Calculated properties

GGA-PBEsol gives Ba2 Lu1 O6 W1 [#225] a bulk modulus of 160 GPa.